DFT results

With LAK on r²SCAN geometries, we obtain for SiGe (F-43m) with 6.25% of the Ge atoms replaced by Cd (1.5×10²¹ cm⁻³) (periodically doped ordered alloy, neutral impurities, r2SCAN cell parameters from before doping, excluding SOC) (remark: not checked against measurements) a ΔE_VBM (doped minus undoped, host cores aligned) of 0.540 eV, a remaining spectral weight at the top of the valence band of 71 %, a Cd contribution to the valence band maximum of 12 %, a dopant-induced CB edge shift (host-core reference) of 0.174 eV, a retained spectral weight at the conduction band minimum (CBM) of 95 % and a fraction of the conduction band edge state on cadmium of 2.6 %.